DFT results

tetragonal Al2SiTe in I-42d, temperature: 600, bands: hse06, doping: 19 | Boltzmann transport at a constant relaxation time (r²SCAN's bands fitted to HSE06's, with spin-orbit coupling) | Seebeck coefficient with 10¹⁹ holes per cm³ at 600 K from the bands alone 396 μV/K | conductivity mass with 10¹⁹ holes per cm³ at 600 K 0.57 mₑ | complexity factor with 10¹⁹ holes per cm³ at 600 K 2.7 | peak power factor with holes at 600 K for 10 fs 35.5 μW/(cm K²) | peak power factor with holes at 600 K for 10 fs along the best axis 36.9 μW/(cm K²) | ratio of the best axis's peak power factor with holes at 600 K to the worst axis's at that doping 1.1
trigonal Sr5Bi2Te2S6 in P-3m1, temperature: 600, bands: hse06, doping: 19 | Boltzmann transport at a constant relaxation time (r²SCAN's bands fitted to HSE06's, with spin-orbit coupling) | Seebeck coefficient with 10¹⁹ holes per cm³ at 600 K from the bands alone 342 μV/K | conductivity mass with 10¹⁹ holes per cm³ at 600 K 1.72 mₑ | complexity factor with 10¹⁹ holes per cm³ at 600 K 0.3 | peak power factor with holes at 600 K for 10 fs 3.5 μW/(cm K²) | peak power factor with holes at 600 K for 10 fs along the best axis 5.2 μW/(cm K²) | ratio of the best axis's peak power factor with holes at 600 K to the worst axis's at that doping 1000